First-principles data

Within r2SCAN+D3(BJ), monoclinic Mg₆TeS₅ in #6 is found to have an electron effective mass of 0.27 electron masses.
Within r2SCAN+SOC, tetragonal TiNi₃In₂ in #123 is found to have a density of states within about 0.2 eV of the Fermi level of 0.354 states/eV per atom.
CeFeCoP2 in I-4m2 was studied in WC, where its density of states within about 0.4 eV of the Fermi level equals 1.728 states/eV per atom.
hexagonal TiAg₂ in #191 was studied in rSCAN, where its formation energy equals 0.10 eV per atom.